At the rev-vdW-DF2//r2SCAN+rVV10 level, the etch step (*Ge)GeF3 + Br(g) → *Ge• + GeBrF3(g) (Br• breaking the last Ge-Ge back bond; once the site has reacted with 2 F2) on Ge(110) with one F on each top Ge atom (1.36 nm² surface cell) (remark: not checked against measurements; without the halogen atom's spin-orbit coupling) shows an adsorption energy E_ads prior to reaction, with negative values for exothermic adsorption of -0.16 eV.
According to r2SCAN meta-GGA, sodium at the gold position (Na_{Au}) in purple plague (Fm3̄m, cubic) (remark: not checked against measurements) has a defect formation energy of dissolved Na, chemical potentials fixed by bulk Na and bulk Au of 4.50 eV.
According to HSE06 on r2SCAN geometries, an O atom (bonded to 3 Ga; 3.47 Å from the defect) at interstitial H (charge +1; as a hydroxyl; nearest metals Ga at 2.4 Å, Ga at 2.5 Å, Ga at 2.6 Å, Ga at 2.8 Å and Ga at 3.1 Å) in a-In-Ga-O (cation ratio In:Ga = 1:5) (remark: such values missed their lab check; a learned potential made the glass; includes a lasting rearrangement of the glass) has a C_Q(¹⁷O) of 5.55 MHz.
At the ωB97X-D3(BJ) level, the gas-phase formation of GeH₃OCH₂CH₃ and H₂ from GeH₄ and CH₃CH₂OH by protonolysis shows a length of the reacting Ge–H bond in the first reactant of 1.53 angstrom, a MBO(Ge–H) for the reacting bond in the first reactant of 0.96, a Ge partial charge in the first reactant (Hirshfeld scheme) of 0.24 e, a H–O interatomic distance for the bond undergoing reaction in the second reactant of 0.96 angstrom and a Mayer bond order of the second reactant's reacting hydrogen–oxygen bond of 0.98.
According to DD-PBE0 on HSE06 geometries, a gallium antisite on the phosphorus site (Ga_{P}) in gallium phosphide (charge 0, spin 1, about C3v symmetry, nucleus: P with 4 Ga at 2.36 to 2.37 Å, 3.86 Å from the atom with the most spin, mean of 6 alike) (remark: the ground state is unsure) has a Voronoi spin population of the atom of 0.066 electrons.
At the r2SCAN ΔSCF level, an O atom (neighbours Zn at 1.89 Å (which has 4 O), In at 2.12 Å (6 O), In at 2.13 Å (6 O)) in amorphous multicomponent oxide with In, Ga and Zn cations in a mole ratio of 1:1:2 (pristine structure from quench run 8) (remark: not checked against measurements; a learned potential made the glass) shows a XPS chemical shift ΔE_b of the O 1s level relative to its mean in the defect-free film of -1.00 eV.
At the r2SCAN meta-GGA level, an O atom (neighbours Ga at 1.81 Å (which has 3 O), Ga at 1.84 Å (4 O), Zn at 1.98 Å (4 O); 2.88 Å from the defect) at an O vacancy holding one H (charge -1; as H on metal; the missing O was bonded to 2 In and 1 Ga; nearest metals In at 1.8 Å, In at 1.8 Å, Ga at 2.1 Å, In at 3.1 Å and Ga at 3.2 Å) in amorphous multicomponent oxide with In, Ga and Zn cations in a mole ratio of 4:2:3 (remark: such values missed their lab check; a learned potential made the glass; it may ionize in a larger cell; metals trap two of the electrons, and in HSE06 such forms are almost never as stable as charge +1) shows a C_Q(¹⁷O) of 4.91 MHz and an asymmetry parameter of the nuclear quadrupole interaction of 0.72.
At the optB88-vdW on rev-vdW-DF2 geometries level, an ordered monolayer of the thiol C11H25NS (R-SH → RS* + ½ H2, R = 11-aminoundecyl) on clean tantalum (110) surface (molecules packed at 3.72 per nm², 2 to a cell) (remark: this kind of calculation missed its lab check; such changes were mostly too negative; noisy by about 0.05 eV) shows a work function shift ΔΦ on coating of -2.52 eV.
According to HSE06 hybrid DFT, Ga_As near the interface of pseudomorphic In₀.₅Ga₀.₅As on InP(001) (9.6 Å into In₀.₅Ga₀.₅As from interface 2, local environment 2 Ga + 2 In) (remark: one site in one model; this method missed its lab check) has a vertical trap level above E_V of In₀.₅Ga₀.₅As, charge state 0 → -1 of 0.72 eV, a reorganization energy in the final charge state, q = 0 → -1 of 0.26 eV, a vertical trap level above E_V of In₀.₅Ga₀.₅As, charge state -1 → 0 of 0.24 eV, a reorganization energy in the final charge state, q = -1 → 0 of 0.22 eV and a ΔQ = (Σ m_i ΔR_i²)^½ between charge states 0 and -1 of 5.3 amu^½ Å.
At the HSE06 hybrid DFT level, Hf on Al's site next to Zr on Al's site in wurtzite AlN (P63mc) (charge -1, spin 1/2, about Cs symmetry, nucleus: Zr with 5 N at 2.11 to 2.67 Å, part of the defect and with the most spin) shows a Voronoi spin population of the atom of 0.304 electrons, a net s-electron spin within the atom's projector augmented-wave sphere of 0.017 electrons, a spin-up minus spin-down p occupation in the atom's PAW sphere of 0.002 electrons, a d contribution to the site's PAW-sphere spin magnetisation of 0.166 electrons and a f-orbital spin population in the atom's PAW sphere of 0.001 electrons.
At the RPBE//rev-vdW-DF2 level, the reaction N2H4* → NH2NH* + H* on Ru(10-15) precovered with 1.8 acac per nm² (1.69 nm² cell, acac: acetylacetonate) (remark: any barrier to entering the layer is left out) shows an E_a,app (from the gas-phase reactant) of -0.19 eV.
At the LAK on r2SCAN geometries level, an O atom (bonded to 1 In, 1 Ga and 2 Zn; 3.24 Å from the defect) at interstitial H (charge -1; as H on metal; nearest metals In at 1.8 Å, Zn at 1.9 Å, Ga at 2.7 Å, Zn at 2.8 Å and In at 3.6 Å) in amorphous multicomponent oxide with In, Ga and Zn cations in a mole ratio of 2:1:2 (remark: such values missed their lab check; a learned potential made the glass; usually not the lowest form at this charge; includes a lasting rearrangement of the glass) shows a C_Q(¹⁷O) of -3.76 MHz.